With PBEsol ΔSCF on r²SCAN geometries, we obtain for C on O's site next to F on O's site in HfZrO4 [Pc] (polar orthorhombic phase, Hf and Zr in alternate (001) planes, charge -3, on the O site with 2 Hf at 2.12 to 2.24 Å and 2 Zr at 2.15 to 2.26 Å and the O site with 2 Hf at 2.04 to 2.13 Å and 1 Zr at 2.17 Å, atom: F with 2 Hf at 2.13 to 2.43 Å, 1 Zr at 2.14 Å and 6 O at 2.41 to 2.73 Å, part of the defect) (remark: such values missed their lab check, which had only other elements) a F 1s binding energy minus that of fluorine substituting for oxygen in charge state +1 of -0.72 eV.
Calculations on the reaction H* + H* → H2(g) (recombinative desorption; both atoms leave one Ge atom) with both atoms from the first of two neighbouring top atoms that aren't dimerised (GeH-H and SnH-H) on H-terminated Ge(001)-(2×1) (surface cell area 2.56 nm²) with r²SCAN+rVV10 (remark: this method missed its lab check on barriers) yield an energy barrier of 1.66 eV and a reverse activation energy from the adsorbed products of 0.76 eV.
Calculations on wurtzite Al0.67Sc0.33N with Ga on 16.7% of the cation sites ((0001) film at +2% biaxial strain, one quasi-random Al24Sc16Ga8N48 cell, single domain) with LDA (remark: not checked against measurements) yield a piezoelectric stress constant e33 of 3.44 C/m2, a piezoelectric stress constant e31 of -0.75 C/m2, a piezoelectric stress constant e15 of -0.16 C/m2 and an e31,f piezoelectric coefficient of a substrate-clamped film of -3.68 C/m2.
With r²SCAN + SOC, we obtain for 1T-RhTe2 [P-3m1] (r2SCAN structure) (remark: without dispersion, so weakly bound layers or chains may lie too far apart) an average carrier speed at the Fermi level of 6.73 ×10⁵ m/s.
With optB88-vdW//rev-vdW-DF2, we obtain for the elementary step H$_{2}$O* → OH* + H* on the Al termination of RuAl(100) at 20.5 nm⁻² O precoverage (1.07 nm² surface supercell) (remark: the same calculation in rev-vdW-DF2 missed its lab check on clean surfaces' barriers; the surface itself rearranges; an adsorbed state may be short-lived; the layer rearranges into a higher form than its reference, and a lower one may exist; the layer has a lower arrangement that the search missed; the barrier may be too high, as the path starts above the reactants' lowest state; may include a further rebuilding of the surface) an E$_{a}$ of the reverse step, with the products adsorbed apart as the reference of 4.13 eV.
With harmonic transition-state theory on RPBE//rev-vdW-DF2, we obtain for dissociation of adsorbed BF into B* and F* on Mo(321) at a B precoverage of 23.4 nm⁻² (1.11 nm² surface supercell) (remark: the layer has a lower arrangement that the search missed) a log10(k$_{f}$/s⁻¹) at 200 °C of 0.7, a log10(k$_{f}$/s⁻¹) at 300 °C of 2.7 and a log10(k$_{f}$/s⁻¹) at 400 °C of 4.2.
With B2GP-PLYP-D3(BJ)//ωB97X-D3(BJ), we obtain for the gas-phase dissociative ionization e⁻ + GeH2(vinyl) → GeH(vinyl)⁺ (rearranged) + H + 2 e⁻ (remark: not checked against measurements) a reaction threshold energy from thermochemistry at 0 K of 9.55 eV.
Calculations on an O atom (of a hydroxyl; neighbours Ga at 1.81 Å (which has 4 O), Zn at 1.96 Å (4 O); H at 1.034 Å; 1.03 Å from the defect) at interstitial H (charge +1; as a hydroxyl; nearest metals Ga at 2.2 Å, Zn at 2.3 Å, Zn at 2.4 Å, In at 3.1 Å and Ga at 3.1 Å) in InGaZnO$_{4}$ (amorphous, low density, 4.75 g/cm³) (spectrum broadened by 1 eV, photon energies calibrated using the experimental ZnO peak) with LAK with a full core hole on r²SCAN geometries (remark: such values missed their lab check; a learned potential made the glass; includes a lasting rearrangement of the glass) yield a leading-edge position of the O K-edge XAS at σ$_{abs}$ = 0.25 Mb of 533.09 eV, an O K-edge absorption centroid position in the 528–548 eV window of 539.56 eV, a 1st peak energy in O K-XANES (of 3 peaks) of 536.3 eV, an energy position of oxygen K-edge XANES peak 2 of 3 of 537.6 eV and an O K-edge XANES peak position (peak 3 of 3) of 540.3 eV.
With HSE06, we obtain for the antimony-zinc pair (SbSi–ZnSi) in diamond cubic elemental silicon [Fd$\bar{3}$m, cubic] (charge 0, spin 1/2, about Cs symmetry, nucleus: Si with 4 Si at 2.35 to 2.36 Å, 3.79 Å from the atom with the most spin, mean of 2 alike, the higher in isotropic coupling's size of 2 such) (remark: probably depends on the cell's size) a spin-up minus spin-down electron count in the atom's Voronoi cell of 0.018 electrons, a s contribution to the site's PAW-sphere spin magnetisation of 0.001 electrons, a l = 1 component of the spin population in the atom's PAW sphere of 0.009 electrons and a d-projected spin magnetization within the atom's PAW sphere of 0.001 electrons.
With CCSD(T)//PBE0-D3(BJ), we obtain for the gas-phase reaction Sc(OEt)3 + NH3 → Sc(NH2)(OEt)2 + EtOH (remark: not checked against measurements) a ΔH$_{rxn}$ at 298 K of 76.9 kJ/mol.
Calculations on a Ga atom (neighbours O at 1.89, 1.92, 1.95, 2.00 and 2.11 Å; nearest metal Zn at 2.81 Å; 4.25 Å from the defect) at interstitial H (charge 0; as H on metal; nearest metals Zn at 1.7 Å, Zn at 1.9 Å, Zn at 2.7 Å, In at 3.0 Å and Zn at 3.1 Å) in amorphous InGaZnO_x (In/Ga/Zn molar ratio 3/1/2) with r²SCAN (remark: a learned potential made the glass; the structure isn't a minimum in HSE06; this form is never the stable one in HSE06) yield an atomic s spin population ρ$_{s}$ in the PAW sphere of 0.002 electrons, a p contribution to the atom's net spin in its projector augmented-wave (PAW) sphere of 0.003 electrons and a local d spin magnetization in the PAW sphere of 0.002 electrons.
Calculations on α-quartz SiO$_{2}$(0001) after exchange of 0.7 O/nm² for Cl at a Cl:O ratio of 2:1, starting from the bare siloxane termination (surface unit cell of 1.44 nm²) with r²SCAN+rVV10 yield a pre-modification mean Bader charge of surface Si that becomes bonded to 1 added Cl of 3.35 e, an average Bader charge on surface Si atoms with 1 added Cl, after surface modification of 3.30 e, a d$_{bb}$(Si–O), mean over intact back bonds, before modification, surface Si bonded to 1 added Cl of 1.609 Å and an average backbond length to O after the modification for surface Si bound to 1 of the added Cl (intact backbonds only) of 1.606 Å.
With HSE06, we obtain for an O vacancy near the interface of Si4O5N2 on Si(001) (2.8 Å into the amorphous Si4O5N2 from interface 1, at a site bonded to 2 Si) (remark: one site in one model; one charge is only metastable; includes a wider rearrangement of the stack; not converged with the cell's size; this method missed its lab check) an E(+1/0) − E$_{V}$, with E$_{V}$ of amorphous Si$_{4}$O$_{5}$N$_{2}$ of 1.56 eV and an E$_{C}$ − E$_{t}$ (+1/0, a-Si$_{4}$O$_{5}$N$_{2}$) of 4.44 eV.
Calculations on N_O in amorphous In-Ga-Zn-O (In:Ga:Zn = 5:1:6) (4-fold O site, pre-defect Zn–O distances 1.91/1.93/1.94/1.98 Å) with DD-PBE0 (remark: a learned potential made the glass; not checked against measurements, and a related check on crystals missed; one site in one model) yield a (+/-) charge transition level below the CBM of 1.31 eV and a (+/-) charge transition level above the VBM of 1.60 eV.
With RPBE, we obtain for the Σ57 (227)[1-10] symmetric tilt grain boundary in bcc W (remark: the same calculation in r2SCAN missed its lab check) a GB energy of 2.468 J/m².
With r²SCAN, we obtain for 4H-SiC (P63mc) with a substitutional Sb concentration of 1.3×10²¹/cm³ (2.78% of Si lattice sites) (neutral dopants periodically arranged on quasi-cubic sites (4 C neighbors, symmetry 3m), undoped lattice constants from r2SCAN, SOC omitted) (remark: not checked against measurements; another form is close in energy, and other methods may prefer it) an energy shift of the top of the valence band on doping, with the cores of the host atoms lined up of -0.050 eV, a spectral weight P$_{Km}$(k) of the valence band edge state of 99 %, a Sb contribution to the valence band maximum of 1.1 %, a doping-induced conduction band edge shift (aligned at the host cores) of -0.105 eV, a fraction of spectral weight preserved at the conduction band edge of 99 % and a Sb contribution to the conduction band minimum of 7.2 %.
Calculations on the reaction Al-O + CH3OH → Al-OCH3 + H-O of one molecule with one Al-O bond in Al$_{2}$O$_{3}$ (amorphous) (single reaction site picked for a low TS: breaking bond 1.73 Å, first shell of attacked Al 4 O, first shell of leaving O 3 Al, angles to the bond at leaving atom 127° and 134°) with PBE0-D3(BJ) on r²SCAN+rVV10 geometries (remark: a learned potential made the glass) yield a theoretical Γ-point band gap of the cell before the molecule is introduced of 6.29 eV and a theoretical zone-centre energy gap of the cell before the neighbouring molecule reacts of 6.34 eV.
With PBE0-D3(BJ)//ωB97X-D3(BJ), we obtain for the gas-phase dissociative electron attachment e⁻ + SiMe3(CH2tBu) → SiMe3 + CH2tBu⁻ (remark: not checked against measurements) a reaction threshold energy from thermochemistry at 0 K of 3.62 eV.
With PBE0-D3(BJ)//ωB97X-D3(BJ), we obtain for neutral loss of CF$_{2}$ on electron ionization of gaseous C$_{2}$F$_{3}$Br (products: CFBr⁺ + CF$_{2}$ + 2 e⁻) (parent molecule: bromotrifluoroethylene) a reaction threshold energy from thermochemistry at 0 K of 13.53 eV.
With rev-vdW-DF2, we obtain for Ni(PF$_{3}$)* → Ni* + PF$_{3}$* on the Al/Ni-terminated (110) surface of NiAl (remark: an earlier saddle may be higher; the saddle is mainly another motion than the bond's breaking) a TS Ni···F distance (bond cleavage) of 2.41 Å, a magnitude of the imaginary frequency at the transition state in the rigid-slab approximation of 60 cm^-1, a net Bader charge of the adsorbate at the transition state of -0.88 e and a zero-point energy contribution to the forward activation barrier of -0.03 eV.
With r²SCAN, we obtain for In [I4/mmm] (body-centred tetragonal structure, in tension along [001], other stresses relaxed) (remark: not checked against measurements; in r2SCAN the structure is unstable, or nearly so, even before it's strained; earlier instabilities weren't tested) a critical engineering strain ε$_{c}$ at peak tensile stress of 40 %.
With ωB97M-V//r²SCAN+rVV10 with a CCSD(T) cluster correction, we obtain for the reaction N-H* + SiMe2(NMe2)2 → N-SiMe2(NMe2)* + HNMe2 (first ligand exchange) on β-Si$_{3}$N$_{4}$(0001) substrate with reactive-site densities of 6.0 NH$_{2}$/nm² and 6.0 NH/nm² (surface cell area 1.50 nm²) (remark: r2SCAN+rVV10 missed its lab check on barriers) a surface reaction barrier from the adsorbed reactant, E$_{act}$ of 1.76 eV, an E$_{TS}$ relative to separated reactants of 1.11 eV, a reverse activation energy from the adsorbed products of 1.92 eV and an energetic span of the reaction path, desorption included (largest rise from any state to a later one) of 1.76 eV.
Calculations on an isolated neutral Tc–Cs atom pair (lowest unrestricted SCF solution located) with scalar-relativistic r²SCAN yield a mean-square total spin ⟨S²⟩ at a distance of 0.8 Å of 0.00, a mean-square total spin ⟨S²⟩ at a distance of 0.9 Å of 0.00, a mean-square total spin ⟨S²⟩ at a distance of 1 Å of 0.00, a mean-square total spin ⟨S²⟩ at a distance of 1.1 Å of 0.00, a mean-square total spin ⟨S²⟩ at a distance of 1.2 Å of 0.00 and a mean-square total spin ⟨S²⟩ at a distance of 1.3 Å of 2.01.
With PBE0-D3(BJ)/SMD//B3LYP-D4, we obtain for the oxidation of the Si–Ge bond in Si(OSiH$_{3}$)$_{2}$(GeH$_{3}$)-GeH$_{3}$ (a cluster model of SiGe beneath its native oxide) by HO$_{2}$⁻ in aqueous solution (microsolvated by 3 additional H2O, c(etchant) = 1 mol/L, oxidation in multiple steps) (remark: this method missed its lab check; rough, as its top isn't a saddle; ωB97M-V's barriers for Ge and SiGe are far above those from measured etch rates) a ΔG‡ at 25 °C (maximum rise in G from the reactants or any prior minimum) of 37.0 kJ/mol and a per-bond log10 TST rate (rate in s⁻¹) for 1 M etchant at T = 25 °C of 6.3.